DFT results

TiWMo2Si8 (titanium tungsten molybdenum silicide) (#119) by DFT-PBEsol => V/N 13.5 Å^3/atom
LuNbO2Se2 (P-4m2), at 2 GPa by DFT (LDA) (remark: doubtful) => N(E) within ~0.2 eV of EF 0.268 states/eV per atom
Nb4SSe7 (P3m1) by PBE+D3(BJ) => V/N 20.9 Å^3/atom
InGaAl4N6 (Cm) by DFT (LDA) (remark: doubtful) => mh* (harmonic average over directions) 0.913 m0
K2TaBiO6 (potassium tantalum bismuth oxide) (#38) by MACE-MPA-0 (machine-learned potential) => minimum optical phonon frequency ω_min at the Γ point (imaginary modes negative) 76.13 cm⁻¹
KNaH2 (potassium sodium hydride) (#123), applied [110]–[001] shear of +3% by RPBE+D3 => computed direct band gap 2.937 eV
Ca-Ag compound Ca3Ag2 (#127) by SevenNet-l3i5 (machine-learned potential) => V/N 29.5 Å^3/atom
NaLaZr2O6 (sodium lanthanum zirconium oxide) (#123) by DFT-PBEsol (remark: doubtful) => mh* (harmonic average over directions) 1.676 m0